Computed values

Formula; System; Functional; Remark; Height z (z = 0 at the top heavy atom of the adsorbate-free surface) [Å]
clean Si(100)-p(2×2) with buckled dimers; "C atom (in C8H21N2Si; bonded to 3 C and N; C-C 1.52 to 1.53 Å, C-N 1.53 Å) of reacted SiH2(NHtBu)2 (split into C8H21N2Si (on Si) and H (on Si)), coverage 0.42 × 10¹⁴ cm⁻²"; r²SCAN+rVV10; other products may be lower; 2.4
clean (101̄0) surface of GaN; "F atom (bonded to Mo; F-Mo 1.82 Å; one of 2 alike) of intact adsorbed MoF6, coverage 1.01 × 10¹⁴ cm⁻²"; r²SCAN+rVV10; -; 2.4